Q: What does r²SCAN give for CaSi4O9 [C2]?
A: The formation enthalpy is -3.05 eV atom⁻¹.

Task: estimate the r²SCAN result for Co2H [Pbcn].
Answer: formation enthalpy 0.07 eV atom⁻¹

Task: estimate the r²SCAN result for Hf16Ag8SiTe7 [P4mm].
Answer: formation enthalpy -0.42 eV atom⁻¹

Task: estimate the r²SCAN result for Pt6Al3Ge2Si [P2_1].
Answer: formation enthalpy -0.81 eV atom⁻¹

Task: estimate the r²SCAN result for Bi2Re2O9 [Pbcn].
Answer: formation enthalpy -1.62 eV atom⁻¹

Q: What does r²SCAN give for TaMo2N4 [Pmma]?
A: The formation enthalpy is -0.75 eV atom⁻¹.

Q: What does r²SCAN give for MnFe14Ge [Cmmm]?
A: The formation enthalpy is 0.00 eV atom⁻¹.

Task: estimate the r2SCAN+rVV10 result for Ga11AlO18 [Cm].
Answer: formation enthalpy -2.25 eV atom⁻¹